Simulation summary

## amorphous SiO2 with 4.1×10¹⁴ OH/cm², reaction [C2H3O2]* + Mo(NtBu)2(NMe2)2 → NMe2* + [C2H3O2]Mo(NtBu)2(NMe2) (Mo(NtBu)2(NMe2)2 = bis(tert-butylimido)bis(dimethylamido)molybdenum) at a full inhibitor layer of acetic acid (bound by AcOH + OH* → C2H3O2* + H2O; 3.4 per nm²), 1.45 nm² supercell, gas pressure 10 Pa
transition-state theory on optB88-vdW//r2SCAN+rVV10 results
remark: not checked against measurements; from a constrained structure, not a true saddle; one patch of a glass that a learned potential made; the slab has a lower form; with estimated vibrations
log10 of the rate constant from the adsorbed state in s⁻¹ at 250 °C: -0.4

## a-Si3N4 surface bearing 4.3 NH2 groups and 4.3 NH groups per nm², reaction RuO4 → RuO4* (in which the surface's Si-N bond parts) at a full inhibitor layer of HCOOH (bound by HCOOH + NH2* → CHO2* + NH3; 4.3 per nm²), 1.16 nm² supercell, gas pressure 10 Pa
transition-state theory on optB88-vdW//r2SCAN+rVV10 results
remark: not checked against measurements; from a constrained structure, not a true saddle; its edge-sharing tetrahedra may be unusually reactive; one patch of a glass that a learned potential made; other bonds change too; the slab has a lower form; with estimated vibrations
log10 of the rate constant from the adsorbed state in s⁻¹ at 250 °C: -23.8